At the scalar-relativistic PBE0 level, the Si + Fe system (two neutral atoms in free space) (lowest electronic state found, head-on collision, vs. center-of-mass energy) (remark: not checked against measurements) shows a minimum interatomic separation R_min in a collision at 1000 eV of 0.4497 Å and a minimum interatomic separation R_min in a collision at 3000 eV of 0.2973 Å.

At the scalar-relativistic ωB97M-V level, the Be + In system (two neutral atoms in free space) (lowest electronic state found, head-on collision, vs. center-of-mass energy) (remark: not checked against measurements) shows a minimum interatomic separation R_min in a collision at 1000 eV of 0.3658 Å and a minimum interatomic separation R_min in a collision at 3000 eV of 0.228 Å.

According to scalar-relativistic ωB97M-V, an isolated pair of neutral Y and Pd atoms (lowest electronic state found, head-on collision, by centre-of-mass energy) (remark: not checked against measurements) has a minimum interatomic separation R_min in a collision at 1000 eV of 0.676 Å and a minimum interatomic separation R_min in a collision at 3000 eV of 0.4779 Å.

According to scalar-relativistic r²SCAN, the Ag + Hg system (two neutral atoms in free space) (lowest electronic state found, head-on collision, vs. center-of-mass energy) (remark: not checked against measurements) has a minimum interatomic separation R_min in a collision at 1 eV of 2.188 Å, a minimum interatomic separation R_min in a collision at 3 eV of 2.026 Å, a minimum interatomic separation R_min in a collision at 10 eV of 1.794 Å, a minimum interatomic separation R_min in a collision at 30 eV of 1.553 Å, a minimum interatomic separation R_min in a collision at 100 eV of 1.268 Å and a minimum interatomic separation R_min in a collision at 300 eV of 1.008 Å.

At the scalar-relativistic CCSD(T) level, the He + Ta system (two neutral atoms in free space) (lowest electronic state found, head-on collision, vs. center-of-mass energy) (remark: not checked against measurements; lacks spin-orbit coupling, which matters here) shows a minimum interatomic separation R_min in a collision at 1 eV of 1.700 Å, a minimum interatomic separation R_min in a collision at 3 eV of 1.427 Å, a minimum interatomic separation R_min in a collision at 10 eV of 1.166 Å, a minimum interatomic separation R_min in a collision at 30 eV of 0.922 Å and a minimum interatomic separation R_min in a collision at 100 eV of 0.664 Å.

At the scalar-relativistic MP2 level, the Sr + Bi system (two neutral atoms in free space) (lowest electronic state found, head-on collision, vs. center-of-mass energy) (remark: not checked against measurements; lacks spin-orbit coupling, which matters here) shows a minimum interatomic separation R_min in a collision at 3 eV of 2.240 Å, a minimum interatomic separation R_min in a collision at 10 eV of 1.929 Å, a minimum interatomic separation R_min in a collision at 30 eV of 1.617 Å and a minimum interatomic separation R_min in a collision at 100 eV of 1.281 Å.

At the scalar-relativistic LDA level, an isolated pair of neutral Rh and In atoms (lowest electronic state found, head-on collision, by centre-of-mass energy) (remark: not checked against measurements) shows a minimum interatomic separation R_min in a collision at 1 eV of 1.853 Å, a minimum interatomic separation R_min in a collision at 3 eV of 1.788 Å, a minimum interatomic separation R_min in a collision at 10 eV of 1.647 Å, a minimum interatomic separation R_min in a collision at 30 eV of 1.454 Å, a minimum interatomic separation R_min in a collision at 100 eV of 1.197 Å and a minimum interatomic separation R_min in a collision at 300 eV of 0.946 Å.

At the scalar-relativistic CCSD(T) level, an isolated pair of neutral Ti and Lu atoms (lowest electronic state found, head-on collision, by centre-of-mass energy) (remark: not checked against measurements; less sure, as one determinant describes the pair poorly) shows a minimum interatomic separation R_min in a collision at 1 eV of 2.002 Å and a minimum interatomic separation R_min in a collision at 3 eV of 1.801 Å.